Simulation summary

CaLa2Cu2O6 [I4/mmm, #139], (101) face, 3.7 Å thick film by PBEsol+DMFT => computed band gap Eg 2.31 eV
rutile-type WO2, (101) face, 7.1 Å thick film by r²SCAN+SOC => computed band gap Eg 0.00 eV
CsCuF3 [P4/mbm, #127], (100) face, 9.7 Å thick film by HSE => computed band gap Eg 3.59 eV
Ti5NiGa4 [P4/mmm, #123], (110) face, 3.9 Å thick film by HSE => computed band gap Eg 0.00 eV
Fe3SnGe [R-3m, #166], (10-11) face, 8.5 Å thick film by PBEsol+DMFT => computed band gap Eg 0.00 eV
TaVWSi6 [Fmm2, #42] by r²SCAN+SOC => computed band gap Eg 0.00 eV
LiTl2TiCl6 [P-3m1] by HSE => computed band gap Eg 2.57 eV
ZrWMoS6 [Cm], sheet, 1 layer by HSE06+D3 => computed band gap Eg 0.87 eV
FePd2Zn [P4/mmm], (110) surface, 7.8 Å film by HSE12s => computed band gap Eg 0.00 eV
OsO2Cl2 [I4/mmm, #139], two-dimensional structure, number of layers: 1 by rMS-RPBEl => computed band gap Eg 0.00 eV
YTaO4 [Pmn21, #31] by HSE => computed band gap Eg 4.85 eV; vs lab value: YTaO4 (phase not stated): optical gap = 5.2 eV (luminescence excitation spectrum)
Ta4W4Mo3 [C2/m, #12], (100) face, 14.3 Å thick film by HSE => computed band gap Eg 0.00 eV
MgCdZnTe3 [Cm, #8], (010) face, 6.7 Å thick film by r²SCAN => computed band gap Eg 2.27 eV
Pt5Zn [P4/mmm, #123] by r²SCAN+SOC => computed band gap Eg 0.00 eV
Mo3Al8 [C2/m, #12] by HSEsol (remark: doubtful) => computed band gap Eg 0.28 eV
Pb6S2Te3Se [Cm, #8] by GGA-PBEsol => computed band gap Eg 0.41 eV
CdHg2S3 [Cc, #9] by SOGGA11 => computed band gap Eg 0.87 eV
SrTiF6 [R-3m, #166], (11-20) face, 7.2 Å thick film by r²SCAN => computed band gap Eg 5.30 eV
Hf3Si2 [P4/mbm, #127], (101) face, 9.6 Å thick film by GAM => computed band gap Eg 0.00 eV
V3SiC [Pnma], (001) surface, 11.1 Å film by r²SCAN => computed band gap Eg 0.00 eV
Ta2NbMo9 [Immm, #71] by r²SCAN+SOC => computed band gap Eg 0.00 eV
Ag4Cd2SnGeS8 [Pm, #6] by LC-ωPBE => computed band gap Eg 6.60 eV
YAlCO [P63mc], (11-20) surface, 8.6 Å film by N12-SX => computed band gap Eg 2.03 eV
NaLiAl2Se4 [I-4, #82] by DFT-LDA => computed band gap Eg 2.67 eV